Calculated properties

compound & space group & system & method & result \\
\hline
monoclinic MoAl$_{4}$ & Cm, monoclinic & - & GGA-PBEsol & lattice constant a 5.238 angstrom; unit-cell parameter b 17.69 angstrom; cell parameter along the c axis 5.195 angstrom \\
tetragonal Y$_{4}$Au$_{3}$Zn & P4/mmm, tetragonal & tin on the zinc site (Sn$_\text{Zn}$), 1-in-4 replacement & r2SCAN meta-GGA & DOS within ~0.4 eV of E$_{F}$ 0.599 states/eV per atom \\